First-principles data

compound	symmetry	case	functional	E_form [eV]
YAlC	Cmcm	neutral C vacancy, C-rich	r2SCAN+rVV10	1.52